TiSb (P213) by DFT-r2SCAN => shear modulus G 58 GPa, elastic modulus 148 GPa
AlC3Y3 (P6_3/m) by r²SCAN+rVV10 => shear modulus G 75 GPa, elastic modulus 185 GPa
BeSe2Zn (I-42d) by r²SCAN+rVV10 => shear modulus G 41 GPa, elastic modulus 105 GPa
SeSiTi (P4/nmm) by DFT-r2SCAN => shear modulus G 45 GPa, elastic modulus 104 GPa
C2Ga2Ta3 (P6_3/mmc) by DFT-r2SCAN => shear modulus G 116 GPa, elastic modulus 292 GPa
AsLiSr (P-6m2) by DFT-r2SCAN => shear modulus G 30 GPa, elastic modulus 71 GPa
O4PbSn2 (P4_2/mbc) by DFT-r2SCAN => shear modulus G 17 GPa, elastic modulus 46 GPa
Sr3La4Ge13 (Cmcm) by DFT-PBEsol => shear modulus G 18 GPa, elastic modulus 50 GPa
Ge3K2PS11Sc12 (Ama2) by DFT-r2SCAN => shear modulus G 38 GPa, elastic modulus 95 GPa
Zr2Mn3Ge (R-3m) by DFT-r2SCAN => shear modulus G 86 GPa, elastic modulus 186 GPa
Zr3As2N2 (P-3m1) by DFT-PBEsol => shear modulus G 64 GPa, elastic modulus 169 GPa
Ta2NbB6 (R-3m) by DFT-r2SCAN => shear modulus G 234 GPa, elastic modulus 556 GPa
NiO24Ti11 (Pmmm) by r²SCAN+U => shear modulus G 118 GPa, elastic modulus 302 GPa
B5Ni6 (Cmcm) by DFT-r2SCAN => shear modulus G 97 GPa, elastic modulus 259 GPa
ScTc2 (Fd-3m) by DFT-r2SCAN => shear modulus G 32.2 GPa, elastic modulus 91.8 GPa
CrN33O15TiZr30 (P1) by DFT-r2SCAN => shear modulus G 93 GPa, elastic modulus 241 GPa